Calculated properties

Task: estimate the DD-PBE0 on HSE06 geometries result for a native O interstitial (O_i) in monoclinic Ga2O3 (charge -1, spin 1/2, about Ci symmetry, nucleus: Ga with 4 O at 1.81 to 1.86 Å, 6.06 Å from the atom with the most spin, mean of 2 alike) (remark: this charge is never the stable one).
Answer: C_Q(⁶⁹Ga) 16.6 MHz and spin-up minus spin-down electron count in the atom's Voronoi cell 0.001 electrons

Task: estimate the DD-PBE0 on HSE06 geometries result for Cu substituting for Ga (Cu_Ga) in wurtzite GaN (#186) (charge 0, spin 1, about Cs symmetry, nucleus: Ga with 4 N at 1.94 to 1.95 Å, 3.23 Å from the atom with the most spin, mean of 2 alike).
Answer: C_Q(⁶⁹Ga) -3.64 MHz and spin-up minus spin-down electron count in the atom's Voronoi cell 0.000 electrons